First-principles data

- amorphous In-Ga-Zn oxide (In:Ga:Zn = 2:1:1), O atom (bonded to 3 In and 1 Zn; 3.47 Å from the defect) at an O vacancy (charge +2; the missing O was bonded to 2 In and 1 Ga; nearest metals In at 2.0 Å, In at 2.3 Å, Ga at 2.5 Å, In at 3.1 Å and In at 3.4 Å): r2SCAN (remark: such values missed their lab check; a learned potential made the glass; includes a lasting rearrangement of the glass) ¹⁷O quadrupole coupling constant (C_Q) -2.89 MHz, quadrupolar asymmetry parameter η_Q 0.27
- In-Ga-Zn oxide (amorphous, 2:3:1 metal atomic ratio), O atom (bonded to 1 In and 2 Ga at 1.84 to 2.14 Å), pristine, quenched model 8: r2SCAN (remark: such values missed their lab check; a learned potential made the glass) ¹⁷O quadrupole coupling constant (C_Q) 5.42 MHz, quadrupolar asymmetry parameter η_Q 0.09
- amorphous indium zinc oxide with an atomic In:Zn ratio of 5:1, O atom (bonded to 3 In; 3.99 Å from the defect) at interstitial H (charge -1; as H on metal; nearest metals Zn at 1.7 Å, In at 1.9 Å, In at 2.3 Å, In at 3.1 Å and In at 3.4 Å): HSE06 on r2SCAN geometries (remark: such values missed their lab check; a learned potential made the glass; usually not the lowest form at this charge) ¹⁷O quadrupole coupling constant (C_Q) 2.59 MHz
- amorphous indium gallium oxide with an atomic In:Ga ratio of 1:5, O atom (bonded to 3 Ga; 3.16 Å from the defect) at an O vacancy holding one H (charge +1; as H on metal; the missing O was bonded to 4 Ga; nearest metals Ga at 1.9 Å, Ga at 2.2 Å, Ga at 2.3 Å, Ga at 2.5 Å and Ga at 3.3 Å): LAK on r2SCAN geometries (remark: such values missed their lab check; a learned potential made the glass) ¹⁷O quadrupole coupling constant (C_Q) 4.05 MHz
- In-Ga-Zn oxide (amorphous, 1:2:1 metal atomic ratio), O atom (bonded to 1 In and 2 Ga; 1.92 Å from the defect) at interstitial H (charge -1; as a hydroxyl; nearest metals Ga at 2.3 Å, Ga at 2.4 Å, In at 2.5 Å, Ga at 2.6 Å and In at 2.9 Å): LAK on r2SCAN geometries (remark: such values missed their lab check; a learned potential made the glass; metals trap two of the electrons, and in HSE06 such forms are almost never as stable as charge +1; includes a lasting rearrangement of the glass) ¹⁷O quadrupole coupling constant (C_Q) 5.02 MHz
- amorphous InGaZnO₄ generated with a cooling rate of 3 K/ps, O atom (bonded to 2 In, 1 Ga and 1 Zn; 3.57 Å from the defect) at an O vacancy with one H 2.9 Å away (charge -1; as H on metal; the missing O was bonded to 3 In; the metals nearest to the vacant site are In at 1.9 Å, In at 1.9 Å, In at 2.0 Å, Zn at 2.9 Å and Ga at 3.5 Å): LAK on r2SCAN geometries (remark: such values missed their lab check; a learned potential made the glass; metals trap two of the electrons, and in HSE06 such forms are almost never as stable as charge +1; includes a lasting rearrangement of the glass) ¹⁷O quadrupole coupling constant (C_Q) -2.47 MHz
- amorphous gallium zinc oxide with an atomic Ga:Zn ratio of 1:1, O atom (bonded to 3 Zn at 1.90 to 1.92 Å), pristine, quenched model 3: r2SCAN (remark: such values missed their lab check; a learned potential made the glass) ¹⁷O quadrupole coupling constant (C_Q) 5.30 MHz, quadrupolar asymmetry parameter η_Q 0.62
- amorphous indium zinc oxide with an atomic In:Zn ratio of 1:2, O atom (bonded to 4 Zn; 3.81 Å from the defect) at interstitial H (charge -1; as a hydroxyl; nearest metals In at 2.4 Å, Zn at 2.5 Å, Zn at 2.5 Å, In at 2.6 Å and Zn at 3.4 Å): HSE06 on r2SCAN geometries (remark: such values missed their lab check; a learned potential made the glass; it may ionize in a larger cell; metals trap two of the electrons, and in HSE06 such forms are almost never as stable as charge +1) ¹⁷O quadrupole coupling constant (C_Q) -2.62 MHz
- amorphous In-Ga-Zn oxide (In:Ga:Zn = 5:1:3), O atom (bonded to 3 In and 1 Ga at 1.86 to 2.39 Å), defect-free, quenched sample 6: r2SCAN (remark: such values missed their lab check; a learned potential made the glass) ¹⁷O quadrupole coupling constant (C_Q) 4.52 MHz, quadrupolar asymmetry parameter η_Q 0.66
- amorphous Ga-Zn oxide (Ga:Zn = 5:1), O atom (bonded to 3 Ga; 3.18 Å from the defect) at interstitial H (charge -1; as a hydroxyl; nearest metals Ga at 2.4 Å, Ga at 2.5 Å, Ga at 2.9 Å, Ga at 3.0 Å and Ga at 3.2 Å): LAK on r2SCAN geometries (remark: such values missed their lab check; a learned potential made the glass; metals trap two of the electrons; includes a lasting rearrangement of the glass) ¹⁷O quadrupole coupling constant (C_Q) 4.95 MHz
- In-Ga-Zn oxide (amorphous, 2:1:3 metal atomic ratio), O atom (bonded to 2 In and 2 Zn; 3.28 Å from the defect) at an O vacancy holding two H (charge +2; as one H on metal and a hydroxyl; the missing O was bonded to 3 In and 1 Zn; nearest metals In at 2.1 Å, In at 2.1 Å, Zn at 2.5 Å, In at 2.6 Å and Zn at 3.2 Å): HSE06 on r2SCAN geometries (remark: such values missed their lab check; a learned potential made the glass) ¹⁷O quadrupole coupling constant (C_Q) -3.54 MHz
- amorphous gallium zinc oxide with an atomic Ga:Zn ratio of 2:1, O atom (bonded to 1 Ga and 2 Zn; 3.22 Å from the defect) at an O vacancy (charge +2; the missing O was bonded to 2 Ga and 1 Zn; nearest metals Zn at 2.2 Å, Ga at 2.7 Å, Ga at 3.3 Å, Ga at 3.5 Å and Zn at 3.5 Å): HSE06 on r2SCAN geometries (remark: such values missed their lab check; a learned potential made the glass) ¹⁷O quadrupole coupling constant (C_Q) 5.86 MHz
- amorphous gallium zinc oxide with an atomic Ga:Zn ratio of 1:2, O atom (bonded to 1 Ga and 2 Zn; 3.66 Å from the defect) at an O vacancy (charge 0; the missing O was bonded to 1 Ga and 3 Zn; nearest metals Zn at 1.5 Å, Ga at 1.7 Å, Zn at 2.2 Å, Zn at 2.2 Å and Zn at 3.3 Å): r2SCAN (remark: such values missed their lab check; a learned potential made the glass) ¹⁷O quadrupole coupling constant (C_Q) 4.87 MHz, quadrupolar asymmetry parameter η_Q 0.28
- amorphous indium zinc oxide with an atomic In:Zn ratio of 2:1, O atom (neighbours In at 2.10 Å (which has 5 O), In at 2.11 Å (3 O), In at 2.29 Å (6 O); 2.41 Å from the defect) at an O vacancy (charge 0; the missing O was bonded to 4 In; nearest metals In at 1.7 Å, In at 2.4 Å, In at 2.5 Å, In at 2.8 Å and Zn at 3.7 Å): r2SCAN (remark: such values missed their lab check; a learned potential made the glass; includes a lasting rearrangement of the glass) ¹⁷O quadrupole coupling constant (C_Q) 5.21 MHz, quadrupolar asymmetry parameter η_Q 0.75
- In-Ga-Zn oxide (amorphous, 1:1:2 metal atomic ratio), O atom (bonded to 1 In, 1 Ga and 1 Zn; to 1 In, 1 Ga and 2 Zn without the defect; 3.27 Å from the defect) at an O vacancy holding one H (charge +1; as H on metal; the missing O was bonded to 1 In, 1 Ga and 2 Zn; nearest metals Ga at 1.8 Å, Zn at 2.2 Å, In at 2.5 Å, Zn at 2.9 Å and Ga at 3.2 Å): r2SCAN (remark: such values missed their lab check; a learned potential made the glass) ¹⁷O quadrupole coupling constant (C_Q) 5.40 MHz, quadrupolar asymmetry parameter η_Q 0.21
- amorphous indium gallium oxide with an atomic In:Ga ratio of 1:2, O atom (bonded to 1 In and 2 Ga; 2.66 Å from the defect) at an O vacancy (charge 0; the missing O was bonded to 3 Ga; nearest metals Ga at 1.5 Å, In at 2.2 Å, Ga at 2.8 Å, Ga at 2.9 Å and Ga at 3.4 Å): LAK on r2SCAN geometries (remark: such values missed their lab check; a learned potential made the glass) ¹⁷O quadrupole coupling constant (C_Q) 4.58 MHz
- In-Ga-Zn oxide (amorphous, 1:4:1 metal atomic ratio), O atom (bonded to 2 Ga and 1 Zn; 3.00 Å from the defect) (the lower in coupling of 2 such) at an O vacancy holding one H (charge +1; as H on metal; the missing O was bonded to 1 In, 2 Ga and 1 Zn; nearest metals Ga at 1.8 Å, In at 2.3 Å, Ga at 2.8 Å, Zn at 2.9 Å and Zn at 3.2 Å): HSE06 on r2SCAN geometries (remark: such values missed their lab check; a learned potential made the glass) ¹⁷O quadrupole coupling constant (C_Q) 5.14 MHz
- In-Ga-Zn oxide (amorphous, 3:1:2 metal atomic ratio), O atom (bonded to 2 In and 1 Ga; 3.48 Å from the defect) at interstitial H (charge +1; as a hydroxyl; nearest metals Zn at 2.3 Å, Zn at 2.5 Å, Zn at 2.8 Å, Ga at 3.1 Å and Zn at 3.1 Å): HSE06 on r2SCAN geometries (remark: such values missed their lab check; a learned potential made the glass) ¹⁷O quadrupole coupling constant (C_Q) 3.63 MHz
- amorphous gallium zinc oxide with an atomic Ga:Zn ratio of 1:5, O atom (bonded to 1 Ga and 2 Zn at 1.81 to 1.95 Å), pristine, quenched model 3: r2SCAN (remark: such values missed their lab check; a learned potential made the glass) ¹⁷O quadrupole coupling constant (C_Q) -4.61 MHz, quadrupolar asymmetry parameter η_Q 0.59
- In-Ga-Zn oxide (amorphous, 3:1:1 metal atomic ratio), O atom (bonded to 3 In and 1 Zn; 3.14 Å from the defect) at an O vacancy (charge 0; the missing O was bonded to 3 In; nearest metals In at 1.7 Å, In at 1.9 Å, In at 2.0 Å, In at 3.6 Å and Zn at 3.7 Å): LAK on r2SCAN geometries (remark: such values missed their lab check; a learned potential made the glass) ¹⁷O quadrupole coupling constant (C_Q) 1.58 MHz
- amorphous indium zinc oxide with an atomic In:Zn ratio of 1:5, O atom (bonded to 2 In and 2 Zn; 3.66 Å from the defect) at interstitial H (charge -1; as a hydroxyl; nearest metals Zn at 2.3 Å, Zn at 2.3 Å, Zn at 2.6 Å, In at 2.6 Å and In at 2.6 Å): HSE06 on r2SCAN geometries (remark: such values missed their lab check; a learned potential made the glass; metals trap two of the electrons, and in HSE06 such forms are almost never as stable as charge +1; the sign means little, as η is near 1) ¹⁷O quadrupole coupling constant (C_Q) -3.44 MHz
- In-Ga-Zn oxide (amorphous, 3:2:1 metal atomic ratio), O atom (bonded to 2 In, 1 Ga and 1 Zn; 3.98 Å from the defect) at interstitial H (charge +1; as a hydroxyl; nearest metals In at 2.4 Å, In at 2.6 Å, Ga at 3.0 Å, In at 3.1 Å and In at 3.3 Å): LAK on r2SCAN geometries (remark: such values missed their lab check; a learned potential made the glass) ¹⁷O quadrupole coupling constant (C_Q) 2.79 MHz
- In-Ga-Zn oxide (amorphous, 4:1:1 metal atomic ratio), O atom (bonded to 3 In and 1 Zn; 3.64 Å from the defect) at an O vacancy (charge +2; the missing O was bonded to 4 In; nearest metals In at 2.2 Å, In at 2.5 Å, In at 2.5 Å, In at 2.6 Å and In at 3.1 Å): r2SCAN (remark: such values missed their lab check; a learned potential made the glass) ¹⁷O quadrupole coupling constant (C_Q) -2.58 MHz, quadrupolar asymmetry parameter η_Q 0.86
- In-Ga-Zn oxide (amorphous, 10:1:1 metal atomic ratio), O atom (bonded to 2 In and 1 Ga; 1.98 Å from the defect) at interstitial H (charge +1; as a hydroxyl; nearest metals In at 2.6 Å, Ga at 2.7 Å, In at 2.7 Å, In at 3.3 Å and In at 3.4 Å): r2SCAN (remark: such values missed their lab check; a learned potential made the glass; includes a lasting rearrangement of the glass) ¹⁷O quadrupole coupling constant (C_Q) 3.52 MHz, quadrupolar asymmetry parameter η_Q 0.59
- amorphous indium zinc oxide with an atomic In:Zn ratio of 1:1, O atom (bonded to 3 In and 1 Zn; 3.80 Å from the defect) at interstitial H (charge -1; as H on metal; nearest metals In at 1.9 Å, Zn at 2.0 Å, In at 2.2 Å, In at 3.0 Å and In at 3.4 Å): HSE06 on r2SCAN geometries (remark: such values missed their lab check; a learned potential made the glass; usually not the lowest form at this charge; includes a lasting rearrangement of the glass) ¹⁷O quadrupole coupling constant (C_Q) 2.00 MHz
- amorphous Ga2O3, O atom (bonded to 3 Ga at 1.86 to 1.90 Å), defect-free, quenched sample 6: HSE06 on r2SCAN geometries (remark: such values missed their lab check; a learned potential made the glass) ¹⁷O quadrupole coupling constant (C_Q) 6.48 MHz
- In-Ga-Zn oxide (amorphous, 5:1:6 metal atomic ratio), O atom (bonded to 3 In and 1 Zn at 2.09 to 2.20 Å), pristine, quenched model 7: HSE06 on r2SCAN geometries (remark: such values missed their lab check; a learned potential made the glass) ¹⁷O quadrupole coupling constant (C_Q) -3.27 MHz
- amorphous indium gallium oxide with an atomic In:Ga ratio of 1:1, O atom (bonded to 3 Ga; 2.45 Å from the defect) at an O vacancy with one H 2.1 Å away (charge -1; as H on metal; the missing O was bonded to 1 In and 2 Ga; the metals nearest to the vacant site are Ga at 1.4 Å, In at 1.7 Å, Ga at 2.5 Å, Ga at 3.4 Å and Ga at 3.4 Å): HSE06 on r2SCAN geometries (remark: such values missed their lab check; a learned potential made the glass; the structure isn't a minimum in HSE06; metals trap two of the electrons, and in HSE06 such forms are almost never as stable as charge +1) ¹⁷O quadrupole coupling constant (C_Q) 5.43 MHz
- a-In₂O₃, O atom (bonded to 3 In; 2.80 Å from the defect) at interstitial H (charge -1; as a hydroxyl; nearest metals In at 2.6 Å, In at 2.7 Å, In at 2.9 Å, In at 3.2 Å and In at 3.2 Å): r2SCAN (remark: such values missed their lab check; a learned potential made the glass; metals trap two of the electrons, and in HSE06 such forms are almost never as stable as charge +1; includes a lasting rearrangement of the glass) ¹⁷O quadrupole coupling constant (C_Q) 5.86 MHz, quadrupolar asymmetry parameter η_Q 0.51